{"compound": "C13H9N3O", "space_group": "#9", "method": "r2SCAN+rVV10", "average Bader charge of C [e]": 0.18, "average Bader charge of H [e]": 0.15, "average Bader charge of O [e]": -1.22, "average Bader charge of N [e]": -0.81}
{"compound": "Mg4InGa2", "space_group": "#1", "method": "r²SCAN", "average Bader charge of Mg [e]": 1.45, "average Bader charge of In [e]": -1.86, "average Bader charge of Ga [e]": -1.96}
{"compound": "BaYAuSe3", "space_group": "#12", "method": "r2SCAN+rVV10", "average Bader charge of Ba [e]": 1.43, "average Bader charge of Y [e]": 1.96, "average Bader charge of Au [e]": -0.10, "average Bader charge of Se [e]": -1.10}
{"compound": "FePd5S", "space_group": "#123", "method": "r²SCAN", "average Bader charge of Fe [e]": 0.87, "average Bader charge of Pd [e]": -0.09, "average Bader charge of S [e]": -0.42}
{"compound": "Sc8C3Se2", "space_group": "#12", "method": "r²SCAN", "average Bader charge of Sc [e]": 1.40, "average Bader charge of C [e]": -2.45, "average Bader charge of Se [e]": -1.62}
{"compound": "YPtZn4", "space_group": "#63", "method": "r²SCAN", "average Bader charge of Y [e]": 1.70, "average Bader charge of Pt [e]": -1.36, "average Bader charge of Zn [e]": -0.09}
{"compound": "AgGa3Al", "space_group": "Pmma", "method": "r²SCAN", "average Bader charge of Ag [e]": -0.18, "average Bader charge of Ga [e]": -0.28, "average Bader charge of Al [e]": 1.02}
{"compound": "CrFe2Pd6", "space_group": "Fmmm", "method": "r²SCAN", "average Bader charge of Cr [e]": 0.93, "average Bader charge of Fe [e]": 0.72, "average Bader charge of Pd [e]": -0.39}
{"compound": "Sr2MgZnBi4", "space_group": "#119", "method": "r2SCAN+rVV10", "average Bader charge of Sr [e]": 1.38, "average Bader charge of Mg [e]": 1.54, "average Bader charge of Zn [e]": 0.03, "average Bader charge of Bi [e]": -1.09}
{"compound": "PuPd6Hg", "space_group": "#123", "method": "r²SCAN", "average Bader charge of Pu [e]": 1.48, "average Bader charge of Pd [e]": -0.26, "average Bader charge of Hg [e]": 0.10}
{"compound": "Sr2PdAu", "space_group": "#11", "method": "r²SCAN", "average Bader charge of Sr [e]": 1.34, "average Bader charge of Pd [e]": -1.34, "average Bader charge of Au [e]": -1.33}
{"compound": "TlPdPS4", "space_group": "I4/mcm", "method": "r2SCAN+rVV10", "average Bader charge of Tl [e]": 0.67, "average Bader charge of Pd [e]": 0.39, "average Bader charge of P [e]": 1.50, "average Bader charge of S [e]": -0.64}
{"compound": "La3FeAg", "space_group": "#12", "method": "r²SCAN", "average Bader charge of La [e]": 0.81, "average Bader charge of Fe [e]": -1.10, "average Bader charge of Ag [e]": -1.34}
{"compound": "LiNb2B6", "space_group": "#191", "method": "r²SCAN", "average Bader charge of Li [e]": 0.87, "average Bader charge of Nb [e]": 1.51, "average Bader charge of B [e]": -0.65}
{"compound": "K2LiGaBi2", "space_group": "#72", "method": "r2SCAN+rVV10", "average Bader charge of K [e]": 0.74, "average Bader charge of Li [e]": 0.86, "average Bader charge of Ga [e]": 0.20, "average Bader charge of Bi [e]": -1.27}
{"compound": "Cr5Se8", "space_group": "C2/m", "method": "r²SCAN", "average Bader charge of Cr [e]": 1.23, "average Bader charge of Se [e]": -0.77}
{"compound": "Fr2SeCl6", "space_group": "#225", "method": "r2SCAN+rVV10", "average Bader charge of Fr [e]": 0.89, "average Bader charge of Se [e]": 1.27, "average Bader charge of Cl [e]": -0.51}
{"compound": "Ba3Pd7Pt2", "space_group": "#166", "method": "r²SCAN", "average Bader charge of Ba [e]": 1.23, "average Bader charge of Pd [e]": -0.40, "average Bader charge of Pt [e]": -0.45}
{"compound": "Y6IrCl10", "space_group": "P-1", "method": "r2SCAN+rVV10", "average Bader charge of Y [e]": 1.86, "average Bader charge of Ir [e]": -3.15, "average Bader charge of Cl [e]": -0.80}
{"compound": "La6P2Se3S", "space_group": "C2/m", "method": "r2SCAN+rVV10", "average Bader charge of La [e]": 1.61, "average Bader charge of P [e]": -1.88, "average Bader charge of Se [e]": -1.44, "average Bader charge of S [e]": -1.56}
{"compound": "TiRuC", "space_group": "P-62m", "method": "r²SCAN", "average Bader charge of Ti [e]": 1.57, "average Bader charge of Ru [e]": -0.22, "average Bader charge of C [e]": -1.36}
{"compound": "half-Heusler TmNiSb", "method": "r²SCAN", "average Bader charge of Tm [e]": 1.56, "average Bader charge of Ni [e]": -0.76, "average Bader charge of Sb [e]": -0.80}
{"compound": "PbCuInCl6", "space_group": "#163", "method": "r2SCAN+rVV10", "average Bader charge of Pb [e]": 1.35, "average Bader charge of Cu [e]": 0.73, "average Bader charge of In [e]": 1.74, "average Bader charge of Cl [e]": -0.64}
{"compound": "PdSi2", "space_group": "#64", "method": "r²SCAN", "average Bader charge of Pd [e]": -0.92, "average Bader charge of Si [e]": 0.46}
{"compound": "HfZnAl4", "space_group": "Cmmm", "method": "r²SCAN", "average Bader charge of Hf [e]": 0.86, "average Bader charge of Zn [e]": -0.64, "average Bader charge of Al [e]": -0.05}
{"compound": "La3Ga5ZrO14", "space_group": "P321", "method": "r²SCAN", "average Bader charge of La [e]": 2.24, "average Bader charge of Ga [e]": 1.92, "average Bader charge of Zr [e]": 2.66, "average Bader charge of O [e]": -1.36}
{"compound": "C2H8CaN8O6", "space_group": "#15", "method": "r2SCAN+rVV10", "average Bader charge of Ca [e]": 1.68, "average Bader charge of C [e]": 1.03, "average Bader charge of O [e]": -1.07, "average Bader charge of N [e]": -0.29, "average Bader charge of H [e]": 0.63}
{"compound": "PtAu2Sn6", "space_group": "P-31m", "method": "r²SCAN", "average Bader charge of Pt [e]": -1.14, "average Bader charge of Au [e]": -0.98, "average Bader charge of Sn [e]": 0.52}
{"compound": "UPt4Ge12", "space_group": "#204", "method": "r²SCAN", "average Bader charge of U [e]": 1.67, "average Bader charge of Pt [e]": -1.01, "average Bader charge of Ge [e]": 0.20}
{"compound": "AgAu3S2", "space_group": "#166", "method": "r2SCAN+rVV10", "average Bader charge of Ag [e]": 0.44, "average Bader charge of Au [e]": 0.12, "average Bader charge of S [e]": -0.40}
{"compound": "ordered SrMg2.5Zn2.5", "space_group": "#47", "method": "r²SCAN", "average Bader charge of Sr [e]": 1.26, "average Bader charge of Mg [e]": 1.08, "average Bader charge of Zn [e]": -1.59}
{"compound": "Pd4SnTe5", "space_group": "C2/m", "method": "r2SCAN+rVV10", "average Bader charge of Pd [e]": -0.27, "average Bader charge of Sn [e]": 0.82, "average Bader charge of Te [e]": 0.05}